Calculated properties

r2SCAN+rVV10 gives the terbium iridium bromide Tb₇IrBr₁₂ in R3̄, no. 148 a principal EFG component Vzz at the Ir site of -0.74 ×10²¹ V/m², an iridium electric field gradient (EFG) asymmetry parameter of 0.00, a size of the Ir NMR quadrupolar coupling CQ of 14.6 MHz and a highest Ir NQR frequency of 7.30 MHz.

DFT (r2SCAN) predicts that YMg₃Au₄ intermetallic in P4/mmm, no. 123 has a principal EFG component Vzz at the Au site of 2.81 ×10²¹ V/m², a gold electric field gradient (EFG) asymmetry parameter of 0.98, a size of the Au NMR quadrupolar coupling CQ of 37.2 MHz and a highest Au NQR frequency of 21.4 MHz.

HSE06 with a spin-orbit shift gives the GeBi₂Te₄/Sb₂Te₂Se vdW heterojunction a calculated bandgap of Sb₂Te₂Se of 0.762 eV and a calculated bandgap of GeBi₂Te₄ of 0.532 eV.

DFT (r2SCAN) gives the 197Au Mössbauer spectrum of ScPt₂Au intermetallic in I4/mmm, no. 139 an Au Mössbauer ΔEQ of -2.60 mm/s, a principal EFG component Vzz at the Au site of -24.5 ×10²¹ V/m² and a gold electric field gradient (EFG) asymmetry parameter of 0.00.

r2SCAN+rVV10 with HSE06 band edges predicts that I41md NbP(103) on R-3m GeSb2Te4(0001) (remark: this method failed a lab check: a barrier's change between two metals on one substrate) has a Schottky barrier height for electrons of -0.08 eV and a Schottky barrier height for holes of 0.20 eV.

r2SCAN + spin-orbit coupling gives CrTaS4 in P2/m an orbital contribution to the Cr magnetic moment with spins oriented along [1 0 0.48] of -0.013 μB and a m_orb(Cr) for M ∥ b of -0.014 μB.

DFT (r2SCAN) gives the scandium titanium oxide Sc₄Ti₃O₁₂ in P1, no. 1 a one-dimensional r.m.s. amplitude of vibration of scandium atoms at 298 K of 0.068 Å, a one-dimensional r.m.s. amplitude of vibration of titanium atoms at 298 K of 0.068 Å and a one-dimensional r.m.s. amplitude of vibration of oxygen atoms at 298 K of 0.076 Å.

r2SCAN with HSE06 band edges predicts that S on O's site in Sr2Bi2O2S3 in C2/m (in the growth that favours it most) (remark: further charges may be stable) has a defect formation energy of the 0 charge state for EF at the valence band edge of 1.32 eV.

DFT (r2SCAN) predicts that quadruple perovskite HoCu₃Mn₄O₁₂ has a Curie temperature TC neglecting the 4f magnetic moments of 303 K, a magnetic ordering temperature in the mean-field approximation with 4f moments omitted of 344 K, a Curie-Weiss temperature ΘCW (4f moments not included) of 344 K, an energy width of the spin-wave spectrum of 89 meV, a stiffness constant D in the magnon dispersion E = Dq² of 339 meV Å² and an exchange stiffness of 7.1 pJ/m.

r2SCAN+rVV10 gives C₆H₃ClN₃S₂Se₂ in P2₁2₁2₁, no. 19 a nearest-neighbour C–H distance of 1.09 Å, a nearest-neighbour C–N distance of 1.31 Å, a closest C–C contact distance of 1.38 Å, a nearest-neighbour N–S distance of 1.65 Å, a nearest-neighbour C–Cl distance of 1.72 Å and a nearest-neighbour C–Se distance of 1.87 Å.

r2SCAN with HSE06 band edges predicts that Si_V in barium orthovanadate in R3̄m, no. 166 (at the chemical potential limit most favorable to the defect) has a defect formation energy of the 0 charge state for EF at the valence band edge of 1.53 eV and a defect formation energy of the -1 charge state for EF at the valence band edge of 2.98 eV.

DFT (r2SCAN) predicts that Mn₄NiIrAl₂ intermetallic in P4̄m2, no. 115 has a principal EFG component Vzz at the Ir site of -3.87 ×10²¹ V/m² and an iridium electric field gradient (EFG) asymmetry parameter of 0.00.

r2SCAN with HSE06 band edges predicts that Mn_Zn in CZSiS in Pmn2₁, no. 31 (at the chemical potential limit most favorable to the defect) has a defect formation energy of the 0 charge state for EF at the valence band edge of -0.01 eV.

DFT (r2SCAN) predicts that Y3Pt2Ga4 in C2/m has a principal EFG component Vzz at the Pt site of 47.6 ×10²¹ V/m² and a platinum electric field gradient (EFG) asymmetry parameter of 0.11.

r2SCAN+rVV10 predicts that CdPaI2F6 in Cmmm has a daylight transmission at 10 nm thickness of 86 %.

DFT (r2SCAN) predicts that the 197Au Mössbauer spectrum of Au2AgIn in I4/mmm has an Au Mössbauer ΔEQ of 0.51 mm/s, a principal EFG component Vzz at the Au site of 4.79 ×10²¹ V/m² and a gold electric field gradient (EFG) asymmetry parameter of 0.00.

DFT (r2SCAN) predicts that the 193Ir Mössbauer spectrum of iridium niobium silicide Ir₂NbSi in Cmcm, no. 63 has an Ir Mössbauer ΔEQ of 1.46 mm/s, a principal EFG component Vzz at the Ir site of 9.30 ×10²¹ V/m² and an iridium electric field gradient (EFG) asymmetry parameter of 0.30.

r2SCAN+U+rVV10 shifted to the HSE06 gap gives the gallium vanadium chloride GaV₂Cl₆ in C2/m, no. 12 a direct optical absorption coefficient α at λ = 589 nm of 26 per μm.

r2SCAN with HSE06 band edges gives Oᵢ in monoclinic dibarium titanate a (2+/+) level relative to the valence band maximum of 0.32 eV.

HSE06 + spin-orbit coupling predicts that holes in magnesium orthovanadate in Cmce, no. 64 has a maximum power factor per unit relaxation time (PF/τ) at 600 K of 13 ×10¹⁰ W/(m K² s) and a maximum power factor per unit relaxation time (PF/τ) at 900 K of 15 ×10¹⁰ W/(m K² s).

r2SCAN+rVV10 and r2SCAN gives Ba₃TaAs₃O in Pnma, no. 62 an electron-polaron mass m_pol of 1.1 mₑ.

HSE06 + spin-orbit coupling gives electrons in cesium zinc sulfide Cs₂Zn₃S₄ in Ibam, no. 72 a max. power factor/τ (Seebeck magnitude ≥ 100 μV/K, T = 300 K) of 3.8 ×10¹⁰ W/(m K² s) and a max. power factor/τ (Seebeck magnitude ≥ 100 μV/K, T = 600 K) of 16 ×10¹⁰ W/(m K² s).

r2SCAN + spin-orbit coupling gives HfTi₂V intermetallic in P4/mmm, no. 123 an orbital magnetic moment of hafnium with spins along the a axis of -0.016 μB.

DFT (r2SCAN) predicts that Zr₂AuZn₆ intermetallic in P3̄m1, no. 164 has a principal EFG component Vzz at the Au site of 7.90 ×10²¹ V/m² and a gold electric field gradient (EFG) asymmetry parameter of 0.00.